Simulation summary

1. O vacancy near the Si(001)/nitrided SiO$_2$ interface, 1.1 Å into the amorphous SiO2 from interface 1, at a site bonded to 2 Si: HISS (remark: one site in one model; one charge is only metastable; the same calculation in HSE06 missed its lab check) thermodynamic charge-state transition energy (+2/+1) from the top of the silicon valence band -0.10 eV, thermodynamic charge-state transition energy (+2/0) from the top of the silicon valence band -1.18 eV, thermodynamic charge-state transition energy (+1/0) from the top of the silicon valence band -2.26 eV